Simulation summary

- HfO2(-111) (monoclinic, hydroxylated, terminal OH 2.3/nm², bridging OH 2.3/nm²), reaction Ru(tmm)(CO)3 → Ru(tmm)(CO)2* + CO (Ru(tmm)(CO)3 = tricarbonyl(trimethylenemethane)ruthenium) at a full inhibitor layer of (dimethylamino)trimethylsilane (bound by SiMe3(NMe2) + H* → SiC3H9* + C2H7N; 3.1 per nm²), less one molecule per cell,, 1.31 nm² cell, gas at 10 Pa: transition-state theory on optB88-vdW//r²SCAN+rVV10 (remark: not checked against measurements; the reference layer relaxed to a lower form; with estimated vibrations) log10 k_fwd (k_fwd in s⁻¹, adsorbed reactant) at 250 °C -8.9
- clean (111) surface of copper, reaction [C4H10Si]H* + Ru(EtCp)2 → [C4H10Si]Ru(EtCp)* + EtCpH (Ru(EtCp)2 = bis(ethylcyclopentadienyl)ruthenium) at a full inhibitor layer of butylsilane (bound by SiH3(nBu) → SiC4H11* + ½ H2; 6.1 per nm²), less one molecule per cell,, 1.48 nm² cell, gas at 10 Pa: transition-state theory on rev-vdW-DF2//r²SCAN+rVV10 (remark: not checked against measurements; from a constrained structure, not a true saddle; its electronic state is in doubt; with estimated vibrations) log10 k_fwd (k_fwd in s⁻¹, adsorbed reactant) at 250 °C -44.4
- bare W(110), reaction [C4H9S]* + ZrCl4 → Cl* + [C4H9S]ZrCl3 at a full inhibitor layer of butanethiol (bound by BuSH → C4H9S* + ½ H2; 6.1 per nm²), 1.48 nm² cell, gas at 10 Pa: transition-state theory on optB88-vdW//r²SCAN+rVV10 (remark: not checked against measurements; from a constrained structure, not a true saddle; the top may be a constrained point on the way into the layer; with estimated vibrations) log10 k_fwd (k_fwd in s⁻¹, adsorbed reactant) at 250 °C -27.3
- methylated amorphous SiO2 (a model of SiOCH), with 2.8 Si-CH3 and 1.4 OH per nm², reaction O-H* + AlHMe2 → O-AlHMe* + CH4 (AlHMe2 = hydridodimethylaluminium) at a full inhibitor layer of (dimethylamino)trimethylsilane (bound by SiMe3(NMe2) + H* → SiC3H9* + C2H7N; 0.7 per nm²), 1.45 nm² cell, gas at 10 Pa: transition-state theory on HSE06-D3(BJ)//r²SCAN+rVV10 (remark: not checked against measurements; one patch of a glass that a learned potential made; the slab may have a lower form; with estimated vibrations) log10 k_fwd (k_fwd in s⁻¹, adsorbed reactant) at 250 °C -1.2